Formula, Space group, System, Theory, Remark, Conduction band minimum below the vacuum level [eV]
MnC2O6, R-3, "sheet, 2 layers", DFT-HSE06, -, 5.66
(100)-oriented GaAl2P2Sb surface, #119, 8.0 Å film, DFT (LDA), -, 4.35
(110)-oriented La3AgO6 surface, #10, 9.5 Å film, r²SCAN+D3(BJ)-ATM, -, 4.15
(010)-oriented AgSbSe surface, #62, 6.4 Å film, DFT-r2SCAN, -, 4.13
(10-11)-oriented Li6UO6 surface, #166, 10.3 Å film, r²SCAN+SOC, -, 2.56
Te2Se, #186, "nanosheet, 1 layer", r²SCAN+D4, doubtful, 4.93
(010)-oriented SrInClBr2 surface, #11, 9.4 Å film, DFT-PBEsol, -, 2.43
W3Mo2S10, Cm, "sheet, 2 layers", r²SCAN+D3(BJ), doubtful, 4.17
(010)-oriented Ca2SnSe4 surface, #55, 5.8 Å film, TASK, -, 3.62
Bi2S2Se, R-3m, "sheet, 1 layer", r²SCAN+D3(BJ), -, 5.17
YAlCO, R-3m, "(11-20) surface, 8.6 Å film", DFT-PBEsol, -, 2.62
BiAsS3, Pnma, "(010) surface, 7.5 Å film", DFT-HSE06, -, 3.82
SiO2, -, "film with its surfaces parallel to the (10-11) planes, about 14 Å thick, with Se for the outermost O", DFT-HSE06, -, 4.31
(110)-oriented CaAg2TeSe4 surface, #74, 5.7 Å film, DFT (LDA), -, 4.57
HfZrPtSe6, #8, "nanosheet, 1 layer", rVV10, -, 4.80
(001)-oriented BaCrO4 surface, #63, 15.9 Å film, DFT-r2SCAN, -, 4.57
ordered ReS0.5Se0.5Te, #2, "nanosheet, 2 layers", HISS, -, 3.99
Mn2GeBr6, #12, "nanosheet, 2 layers", vdW-DF-C09, -, 4.50
In2Te5, #12, "nanosheet, 4 layers", HISS, -, 3.97
SrZnBiH, P3m1, "(11-20) surface, 6.7 Å film", DFT-HSE06, -, 2.69
(010)-oriented Rb2CdSbH surface, #11, 4.7 Å film, DFT-PBEsol, -, 1.51
(010)-oriented Cu2CdGeSTe3 surface, #8, 8.4 Å film, DFT-r2SCAN, -, 4.07
(101)-oriented AuGaSe2 surface, #121, 10.3 Å film, WC, -, 4.21
(001)-oriented Li2Cu2TiS4 surface, #121, 16.8 Å film, DFT-r2SCAN, -, 2.05